{"formula": "orthorhombic GaPdMg(010) slab", "sg": "Pnma", "case": "film 8.3 angstroms in thickness", "xc": "hybrid DFT (HSE06)", "work function [eV]": 4.14}
{"formula": "nickel monosilicide", "case": "(001) surface slab, around 11 angstroms thick, outermost nickel swapped out for iridium", "xc": "DFT (r2SCAN)", "work function [eV]": 4.73}
{"formula": "BaPd2InAl", "sg": "P4/nmm", "case": "(100) surface, 4.6 Å film", "xc": "DFT (PBEsol)", "work function [eV]": 2.32}
{"formula": "orthorhombic Ga2IrLa5(100) slab", "sg": "Pbam", "case": "film 15.8 angstroms in thickness", "xc": "HSE12s", "work function [eV]": 2.46}